With optB88-vdW//rev-vdW-DF2, we obtain for NH3 adsorbed on Ir(100) (1.19 nm² surface supercell) (remark: at best metastable in rev-vdW-DF2; a forced packing, past saturation) a mean adsorption energy per adsorbate (negative if bound) (8.4 per nm²) of -0.51 eV.
Calculations on an adlayer of AlCl on Al/Ru-terminated RuAl(110) (1.01 nm² cell) with rev-vdW-DF2 (remark: not checked against measurements; at best metastable in rev-vdW-DF2; a forced packing, past saturation) yield a mean adsorption energy per adsorbate (negative if bound) (12.8 per nm²) of -2.24 eV.